At the r²SCAN level, Al segregated at the Σ3 (112)[1-10] symmetric tilt grain boundary in fcc Cu (one impurity atom per 0.63 nm²) (remark: this method missed its lab check) shows an E_seg at the most favorable segregation site, relative to a substitutional site in bulk Cu (negative if bound) of -0.09 eV.
At the HSE06 on r2SCAN+rVV10 geometries level, a free-standing (001) film of 6 cation layers cut from polar orthorhombic (Pca21) ZrO2 (polar axis c, with 1 NH3 taken up on each face per 27 Å² cell, faces named by its polarization as cut) (remark: not checked against measurements; the film left that phase as it relaxed, and what it became depends on the search; sensitive to the arrangement of H) shows an E_vac(P+ face) − E_vac(P− face) of 0.00 eV.